Computed values

Within r2SCAN+D3(BJ)-ATM, LaIrP(110) surface (No. 109) (5.8 Å film) is found to have a work function of 3.13 eV.
LiTi₂O₄(010) surface (No. 44) (10.0 Å film) was studied in DFT (PBEsol), where its work function equals 3.05 eV.
Within DFT (PBEsol), the (110) surface of RhAl3 (P4/mmm) (10.1 Å film) is found to have a work function of 4.57 eV.
Within r2SCAN+D4, the (110) surface of SrCa (P4/mmm) (11.5 Å film) is found to have a work function of 2.56 eV.
The (010) surface of orthorhombic PtSi (Pnma) (3.6 Å film) was studied in DFT (r2SCAN), where its work function equals 5.16 eV. In experiments on PtSi (Pnma), the work function is 5.4 eV (approximate mid-value of reported values).
Within DFT (PBEsol), hexagonal Pd₂As(101̄0) surface (5.8 Å film) is found to have a work function of 4.78 eV.
Within DFT (PBE), the (11-20) surface of MgPb (R-3m) (8.9 Å film) is found to have a work function of 3.68 eV.
The (110) surface of rock-salt ScN (Fm-3m) (11.2 Å film) was studied in DFT-LDA, where its work function equals 3.56 eV.